Calculated properties

GaO<sub>2</sub>V (R-3m) was studied in DFT (r2SCAN), where its shear modulus equals 75 GPa and its Young's modulus E equals 186 GPa.
Ba<sub>3</sub>Cu<sub>3</sub>InO<sub>12</sub>Sc<sub>3</sub> (I222) was studied in r2SCAN+U, where its cell volume per atom equals 14 A^3/atom.
Within DFT (r2SCAN), BaNbO<sub>6</sub>RbZr (P4/nmm) is found to have a bulk modulus B<sub>0</sub> of 159 GPa.
Ba2ScInTeSe4 (Cmc21) was studied in r2SCAN+rVV10, where its density ρ equals 5.43 g/cm^3, its energy above the convex hull of competing phases equals 43 meV per atom and its cohesive energy E<sub>c</sub> equals 4.49 eV per atom.